First-principles data

Calculations on tetragonal Ti4AgAl5 [#123] with PET-OMat-S (machine-learned potential) yield a C44 of 85.74 GPa, a Voigt-Reuss-Hill Poisson ratio ν_VRH of 0.291, a speed of sound (longitudinal, polycrystalline) of 6.323 km s⁻¹, a vt (polycrystal) of 3.432 km s⁻¹ and a Debye temperature (elastic) of 449.7 K.
Calculations on tetragonal TiPd2Zn [#139] with MACE-MPA-0 (machine-learned potential) yield a C44 of 75.25 GPa, a highest Γ-point phonon frequency of the simulation cell of 217.1 cm⁻¹ and a Voigt-Reuss-Hill Poisson ratio ν_VRH of 0.334.
With SevenNet-l3i5 (machine-learned potential), we obtain for tetragonal BaRu2Sn2 [#139] a C44 of 12.32 GPa, a Voigt-Reuss-Hill Poisson ratio ν_VRH of 0.399, a speed of sound (longitudinal, polycrystalline) of 3.605 km s⁻¹, a vt (polycrystal) of 1.475 km s⁻¹ and a Debye temperature (elastic) of 171.8 K.
Calculations on trigonal MgY2S3 [#164] with SevenNet-l3i5 (machine-learned potential) yield a C44 of 40.15 GPa, a Voigt-Reuss-Hill Poisson ratio ν_VRH of 0.332, a speed of sound (longitudinal, polycrystalline) of 5.354 km s⁻¹, a vt (polycrystal) of 2.687 km s⁻¹ and a Debye temperature (elastic) of 327.4 K.